Simulation summary

Formula  Space group  Theory  Result
Sr4RhGa  C2/c  r2SCAN  site moments (Ga) -0.07 μB
Ag2BrClF  C2/m  r2SCAN+rVV10  site moments (Br) 0.20 μB; site moments (Cl) 0.17 μB; site moments (F) 0.09 μB
Y4CoIn3  P4/mmm  r2SCAN  site moments (Co) 1.69 μB
CsMnPuF6  P312  r2SCAN+U  site moments (Mn) 4.27 μB; site moments (Pu) -4.37 μB; site moments (F) 0.03 μB